Calculated properties

HSE06 on r²SCAN+rVV10 geometries predicts that a slab model of the monoclinic HfO2 (001) surface (P21/c, free-standing, 8 cation layers) (surface oxygen replaced by fluorine (2 F per O), 2 O exchanged per side per 26 Å²) (remark: this method missed its lab check; the k-mesh can miss a band edge) has an IE from the bulk valence band edge (two-face mean) of 10.33 eV.

r²SCAN+rVV10 gives a substrate-free ZrO2 film with a thickness of 12 cation layers, cut parallel to the (101) plane of the polar Pca21 crystal (P ∥ c, F⁻(ads) on the P+ face and substitutional F_O on the P− face, 1 of each per 37 Å² cell) (remark: not checked against measurements; the k-mesh can miss a band edge) an ionisation energy of the positively polarised face of 6.83 eV, an ionization energy (IE) at the face with negative polarization charge of 7.37 eV, an E_vac − E_CBM at the positive polar face of 2.71 eV, an electron affinity E_vac − E_C on the side with negative bound polarization charge of 3.25 eV and a computed energy gap (counting any surface states) of 4.12 eV.

r²SCAN+rVV10 gives a free-standing (110) film of 8 cation layers cut from polar orthorhombic (Pca21) Hf0.5Zr0.5O2 (polar axis c, Hf and Zr in alternate planes, with 3 × (O replaced by 2 F) on each face per 37 Å² cell) (remark: not checked against measurements; it may have no barrier to the lower form; only metastable; the k-mesh can miss a band edge) a mean IE of the two faces of 9.82 eV, a depth of the conduction band minimum below the vacuum level, averaged over both faces of 5.14 eV and a computed energy gap (counting any surface states) of 4.68 eV.